Calculated properties

1. reaction Ir(acac)(CO)2(g) + 3 NH3(g) → Ir(s) + 3 HCN(g) + 4 CO(g) + 13/2 H2(g), acac: acetylacetonate: r2SCAN+rVV10//rev-vdW-DF2 (remark: this method missed its lab check, putting depositions too far uphill) electronic reaction energy 12.04 eV, reaction free energy with each gas at 1 bar (200 °C) 4.06 eV, reaction free energy with each gas at 1 bar (300 °C) 2.76 eV, reaction free energy with each gas at 1 bar (400 °C) 1.45 eV
2. sigma-9 (221)[1-10] symmetric tilt grain boundary in bcc Mo containing Mg, A = 0.89 nm² per solute: RPBE (remark: the same calculation in r2SCAN missed its lab check) segregation energy from a substitutional site in bulk Mo (negative if bound) (most stable site) -0.91 eV